Calculated properties

## transition state for H2O + SiH(NH2)3 → H2 + Si(OH)(NH2)3 in the gas phase, singlet path; second reactant: a molecular model of a hydride on nitride; surface modeled: silicon nitride
ωB97X-D3(BJ) results
incipient Si–O bond distance: 1.90 Å
Mayer bond index for the forming Si-O bond: 0.63

## the second transition state in the aqueous cleavage of the Si-O bond of Si((CH2)3NH2)(OH)2-OSiH3 (a cluster model of a low-k film or a silane's monolayer) by HF2⁻, 3 further explicit waters, etchant at 1 mol/L, associative path; at this point: Si-O breaks
B3LYP-D4/C-PCM results
Si–O_LG distance (LG: leaving group): 2.314 Å
magnitude of the imaginary frequency ν‡: 168 cm^-1

## TS1 for aqueous NH3-assisted Si–O hydrolysis of the SiO2 model cluster Si(OH)2F-OSi(OH)3, 3 further explicit waters, etchant at 1 mol/L, associative path; at this point: Si-O forms
B3LYP-D4/C-PCM results
Si–O_LG distance (LG: leaving group): 1.626 Å
magnitude of the imaginary frequency ν‡: 145 cm^-1
Si···O distance for the bond being formed: 2.262 Å
∠(forming bond, bond to LG): 86 °

## reaction of Si(OCH3)4 with SiH4 to form CH3OSi(OCH3)(SiH3)OCH3 and CH3OH in the gas phase
ωB97X-D3(BJ) results
reacting Si-O bond length in reactant 1: 1.63 Å
Mayer bond order (MBO) of the reactive Si–O bond in the first reactant: 1.21
Si Hirshfeld charge (first reactant): 0.55 e
r(H-Si) for the reacting bond of reactant 2: 1.48 Å
Mayer bond order of the second reactant's reacting hydrogen–silicon bond: 0.96